First-principles data

crystal & symmetry & system & functional & remark & result \\
\hline
rupture of the Si–N bond of SiF3-NHSiH3 (a molecular model of silicon nitride) by the OH⁻ anion together with the N(CH3)4⁺ cation in water & - & associative mechanism, 3 additional explicit waters, preformed etchant complex at 1 mol/L & PBE0-D3(BJ)/SMD//B3LYP-D4 & this method missed its lab check; ωB97M-V's Si-N barriers are far below those from measured etch rates & Gibbs free energy barrier at 25 °C (largest rise from the reactants or any preceding minimum) 54.3 kJ/mol; log10 of the pseudo-first-order Eyring rate constant per bond in s⁻¹ at 25 °C and 1 mol/L preassociated etchant 3.3 \\
MgCp2 adsorbed on TiN(111), with a full layer of NH in the places of the next N & - & coverage 1.08 per nm², intact & r2SCAN+rVV10 & not checked against measurements; an idealized termination & ΔE_ads (negative means binding) -0.57 eV \\
gaseous RuMe2⁻ & - & quartet, anion of: dimethylruthenium & ωB97X-D3(BJ) & a ground state's spin is unsure & Hirshfeld charge q(Ru) -0.03 e; Hirshfeld fragment charge per coordinated methyl group -0.48 e; net Hirshfeld spin population at the Ru site 2.85; Hirshfeld spin population on each methyl ligand 0.07 \\
breaking of the Si-N bond by HF2⁻(aq) in SiN_x modeled as the cluster Si(NH2)2F-NHSiH3 & - & 4 added explicit waters, c(etchant) = 1 mol/L, along the associative path & PBE0-D3(BJ)/SMD//B3LYP-D4 & this method missed its lab check; probably overstates the barrier, as another protonated group would leave first; another path, with a much lower barrier, may be taken instead; ωB97M-V's Si-N barriers are far below those from measured etch rates & Gibbs free energy barrier at 25 °C (largest rise from the reactants or any preceding minimum) 54.1 kJ/mol; log10 of the Eyring rate constant per bond (s⁻¹) at 25 °C and 1 M etchant 3.3 \\
H-terminated Si(001)-(2×1) except at the reaction site & - & reaction F* + H* → HF(g) (recombinative desorption) at neighbouring atoms of two dimers in one row (Ge-F and Ge-H), 2.36 nm² surface cell & r2SCAN+rVV10 & not checked against measurements; a state with two lone dangling bonds may have a lower, spin-polarized form & ΔE_rxn (separated products) 2.06 eV; ΔE_r to the adsorbed product state, prior to desorption 1.74 eV; E_des of the gaseous product 0.32 eV \\
amorphous InGaZnO4 cooled from the melt at 270 K/ps & - & In atom (bonded to 6 O; 3.81 Å from the defect) at an O vacancy holding two H (charge +2; as one H on metal and a hydroxyl; the missing O was bonded to 2 Ga and 1 Zn; nearest metals Ga at 1.8 Å, Zn at 1.9 Å, Ga at 2.4 Å, In at 2.8 Å and Zn at 3.6 Å) & r2SCAN & not checked against measurements; a learned potential made the glass; includes a lasting rearrangement of the glass; without the cell's charged background, about 0.2 eV higher per unit of positive charge; with the core hole its sign may differ & initial-state In 1s core-level shift (CLS) from the mean In binding energy in the defect-free film 0.02 eV; initial-state ΔBE(In 1s) vs. the same atom without the defect 0.06 eV \\
RhH(CO)4(g) + 2 H2O2(g) → Rh(s) + 4 CO2(g) + (5/2) H2(g) & - & - & ωB97M(2) with measured sublimation enthalpies & the same calculation in ωB97M-V missed its lab check & reaction enthalpy at 298 K -7.62 eV \\
pristine β-Si3N4(0001) & - & etch step COF2(g) → COF (on 1 N and 1 Si) + F (on 1 Si) (COF2 breaking its C-F bond), 1.50 nm² surface cell & r2SCAN+rVV10 & not checked against measurements; the path starts from an adduct; the surface is metastable, as it has a lower form & pre-reaction adsorption energy (negative = favorable) -3.18 eV \\
substitutional nitrogen impurity (N_O) in amorphous In2O3 & - & at an O site with original In–O bond lengths of 2.09, 2.10 and 2.17 Å, E_F at the CBM, referenced to ½N2 and ½O2 & r2SCAN & a learned potential made the glass; not checked against measurements, and a related check on crystals missed; a single hole may be bound too weakly; one site in one model & defect formation energy E^f[X^q] for q = 0 4.44 eV \\
AlI* dissociation to Al* and I* on the Mo(111) surface & - & - & RPBE//rev-vdW-DF2 & the saddle is mainly another motion than the bond's breaking & reaction barrier measured from the adsorbed reactant 0.09 eV; transition-state energy relative to the gas-phase reactant -3.20 eV \\
bare, distorted (100) surface of cubic TaN & - & surface Ta atom (bonded to 5 N; 0.7 Å below the surface's top heavy atom; one of 16 alike) & PBEsol ΔSCF on r2SCAN+rVV10 geometries & its lab check passed, but had no case like this; the thin slab distorts; the surface is metastable, as it has a lower form; the slab is probably too thin, so it may be 0.4 eV off & Ta 4f7/2 chemical shift referenced to the substrate's own Ta 4f7/2 line -0.25 eV \\
In-Ga-O in the amorphous phase (In:Ga at. ratio 3:1) & - & O atom (of a hydroxyl; neighbours In at 2.20 Å (which has 6 O), In at 2.27 Å (6 O), In at 2.37 Å (5 O); H at 0.977 Å; 0.98 Å from the defect) at interstitial H (charge +1; as a hydroxyl; nearest metals In at 2.5 Å, In at 2.7 Å, In at 2.7 Å, In at 2.9 Å and In at 3.2 Å), 1 eV line broadening, absolute energy scale set by the measured peak of ZnO & LAK with a full core hole on r2SCAN geometries & such values missed their lab check; a learned potential made the glass & E_onset (O K-edge, σ = 0.25 Mb) 533.50 eV; E_centroid (O K-edge XAS, 528–548 eV) 539.15 eV; E_peak (O K-edge XAS, peak 1 of 3) 535.9 eV; energy of the 2nd of 3 peaks in the O K-edge XANES 540.6 eV; photon energy at the 3rd of 3 O K-edge absorption maxima 546.1 eV \\
solid Ru(C5H4Me)(CO)2Cl & - & molecular crystal, space group P21/c, 4 formula units per primitive cell & rev-vdW-DF2 & this method missed its lab check on differences between like compounds; melting and decomposition are ignored; this method overstates metal-organics' vapor pressures, on average over tenfold; this functional's sublimation energies depend on the pseudopotentials & log10 of the 25 °C saturation vapor pressure in Pa -1.7; log10 of the 50 °C saturation vapor pressure in Pa -0.4; log10 of the 100 °C saturation vapor pressure in Pa 1.7; log10 of the 150 °C saturation vapor pressure in Pa 3.3; equilibrium sublimation temperature at p = 1 Torr 384 K \\
CH3C(CH)OH(ads) → CH3C(CH)O(ads) + H(ads) on the Cu(111) surface & - & - & RPBE//rev-vdW-DF2 & not checked against measurements & energy of reaction with all species adsorbed separately 0.05 eV \\
Au adatom on Au(1 ML)/W(110), pseudomorphic & - & - & RPBE & the same calculation in r2SCAN+rVV10 missed its lab check on metal adatoms; the added element's arrangement is assumed & adatom binding energy relative to the free atom (negative = bound) -2.207 eV \\
surface reaction CH3O(ads) → CH3(ads) + O(ads) on C49-TiSi2(021) with Si termination (lattice parameters a < c < b) & - & - & RPBE//rev-vdW-DF2 & - & reaction barrier measured from the adsorbed reactant 1.52 eV \\
non-crystalline In–Ga–Zn oxide with [In]:[Ga]:[Zn] = 5:1:6 & - & In atom (neighbours O at 2.08, 2.11, 2.12, 2.23 and 2.23 Å; nearest metal Zn at 2.92 Å; 4.81 Å from the defect) at an O vacancy (charge +1; the missing O was bonded to 2 In, 1 Ga and 1 Zn; nearest metals Ga at 1.8 Å, In at 2.0 Å, Zn at 2.4 Å, In at 2.7 Å and In at 3.6 Å) & r2SCAN & a learned potential made the glass; this form is never the stable one in HSE06 & s-projected atomic spin population (PAW sphere) 0.002 electrons; p spin population ρ_p inside the atom's PAW sphere 0.002 electrons; local d spin magnetization in the PAW sphere 0.001 electrons \\
H3PO4-assisted hydrolysis of the Si–O bond in the silicon oxynitride cluster model Si(NHSiH3)(OSiH3)(OH)-OSiH3 in aqueous solution & - & 3 added explicit waters, c(etchant) = 1 mol/L, along the associative path & ωB97M-V/SMD//B3LYP-D4 & this method missed its lab check & Gibbs energy ΔG at 25 °C of the third intermediate (an adduct) referenced to infinitely separated reactants 77.6 kJ/mol; fourth transition-state free energy with respect to infinitely separated reactants (silicon–oxygen bond cleavage, 25 °C) 77.7 kJ/mol; G(product complex) − G(separated reactants) at 25 °C 41.8 kJ/mol \\
gas-phase dissociation SnMe2(NMe2)⁺ → SnMe(NMe2) + CH3⁺ & - & - & ωB97M-V//ωB97X-D3(BJ) & not checked against measurements & 0 K dissociation energy 4.96 eV \\
S in place of one Si atom in the top plane of the Si-terminated NiSi2(111) surface & - & - & rev-vdW-DF2 & - & height of the sulfur atom over the uppermost atoms of the pristine surface 0.12 Å; S displacement from the ideal lattice site 0.12 Å; d_min(S–Ni) 2.35 Å; d_min(S–Si) 2.77 Å; partial charge on S from Bader analysis -0.55 e; maximum atomic displacement d_max in the host 0.06 Å \\
formation of the O⁺ fragment ion from gaseous COS⁺ by neutral loss of CS & - & - & ωB97M-V//ωB97X-D3(BJ) & not checked against measurements; unsure, as CCSD(T) disagrees & 0 K dissociation energy 9.69 eV \\
amorphous Al2O3 with 7.2×10¹⁴ OH/cm² & - & reaction [C2H5O]* + MoO2Cl2 → Cl* + [C2H5O]MoO2Cl at a full inhibitor layer of ethanol (bound by EtOH + OH* → C2H5O* + H2O; 5.4 per nm²), less one molecule per cell,, 1.11 nm² supercell & HSE06-D3(BJ)//r2SCAN+rVV10 & not checked against measurements; one patch of a glass that a learned potential made; the slab has a lower form & ΔE‡ relative to the separated reactants -0.63 eV; activation energy E_a referenced to the adsorbed state 0.32 eV; ΔE_r for forming the adsorbed products from the non-interacting reactants -0.96 eV; overall energy change of reaction from isolated reactants to isolated products -0.39 eV \\
Mg on Ga's site with added H near the interface of amorphous Al2O3 on amorphous InGaZnO4 & - & 2.3 Å into the amorphous InGaZnO4 from interface 1 & r2SCAN & one site in one model; includes a wider rearrangement of the stack; the same calculation in HSE06 missed its lab check & E(+2/0) − E_V, with E_V of amorphous InGaZnO4 0.28 eV \\
gas-phase ion-pair formation e⁻ + InMe(NHMe) → InMe⁻ + NHMe⁺ (rearranged) + e⁻ & - & - & r2SCAN-D4//ωB97X-D3(BJ) & not checked against measurements & thermochemical threshold at 0 K 7.21 eV \\
gas-phase dissociative ionization e⁻ + GaCl2(StBu) → GaCl2⁺ + StBu + 2 e⁻ & - & - & ωB97M-V//ωB97X-D3(BJ) & not checked against measurements & thermochemical threshold at 0 K 11.45 eV \\
α-quartz silica & P3221 & potassium interstitial defect, global-minimum configuration found for each charge state & DD-r2SCAN & a doubtful state; depends on the cell's size; not checked against measurements & relaxation volume of the defect with charge -1, electron chemical potential at the VBM 59.9 Å^3; relaxation volume at charge -1, Fermi level at the bottom of the conduction band 39.2 Å^3; dΔE_f/dε for (001) in-plane biaxial strain (positive in tension), q = -1, ε_F = 0 at the VBM -288 meV/%; dE_f/dε for uniaxial stress ∥ [100] (ε > 0 in tension, q = -1, E_F = E_VBM, min. over orientations) -185 meV/%; maximum strain derivative of the defect formation energy over orientations, uniaxial tension along [100], charge state -1, Fermi level at the VBM -66 meV/% \\
gaseous Hguan & - & name: N,N'-diisopropyl-N'',N''-dimethylguanidine & ωB97X-D3(BJ) & - & bond distance d(N–H) 1.009 Å \\
the gas-phase reaction Ge(NEtMe)4 → Ge(NHMe)(NEtMe)3 + C2H4 & - & - & ωB97M(2)//PBE0-D3(BJ) & not checked against measurements & ΔH(298 K) of reaction 85.3 kJ/mol \\
proton bound to O at the 180° domain wall on (100) in tetragonal BaTiO3 & - & coherently strained on SrTiO3, defect in the +1 charge state at (0.5, 0, 0.5) of the non-polar reference cell, areal defect density on the wall 1/65 Å⁻², flat-wall migration & LDA on r2SCAN+rVV10 geometries & not checked against measurements; may not be converged with the cell's length & E_b of the pristine domain wall (same wall area) 0.350 eV \\
non-crystalline In–Ga–Zn oxide with [In]:[Ga]:[Zn] = 2:1:2 & - & Zn atom (bonded to 4 O; 2.79 Å from the defect) at interstitial H (charge -1; as a hydroxyl; nearest metals In at 2.6 Å, In at 2.6 Å, Zn at 2.7 Å, Zn at 2.8 Å and Zn at 3.0 Å) & HSE06 on r2SCAN geometries & such values missed their lab check; a learned potential made the glass; it may ionize in a larger cell; metals trap two of the electrons, and in HSE06 such forms are almost never as stable as charge +1; includes a lasting rearrangement of the glass & nuclear quadrupole coupling constant C_Q of ⁶⁷Zn 41.7 MHz \\
one Li atom on free-standing pristine monolayer 1T-PtS2 & - & where it lands & r2SCAN+rVV10 & this method missed its lab check & magnitude of z relative to the sheet midplane 2.76 Å \\
gas-phase reaction Fe(acac)3 + NH3 → Fe(NH2)(acac)2 + Hacac & - & acac: acetylacetonato & transition-state theory on ωB97M(2)//PBE0-D3(BJ) & not checked against measurements; the saddle lies below the separated products; a ground state's spin is unsure; a lower saddle may have been missed; the barrier from the reactants' complex may be much higher & common logarithm of the pseudo-unimolecular rate constant in s⁻¹ at 200 °C with the co-reactant at 100 Pa -7.2; common logarithm of the pseudo-unimolecular rate constant in s⁻¹ at 300 °C with the co-reactant at 100 Pa -5.6; common logarithm of the pseudo-unimolecular rate constant in s⁻¹ at 400 °C with the co-reactant at 100 Pa -4.4 \\